Within r2SCAN, Cs2Cu(CO3)2 (space group C2/m, #12) is found to have a V/N of 17.4 Å³ per atom.

Within r2SCAN + spin-orbit coupling, Ag3(SO4)Cl (space group P-43m, #215) is found to have a VB spin splitting of 0.00 meV and a conduction-electron spin splitting of 0.00 meV.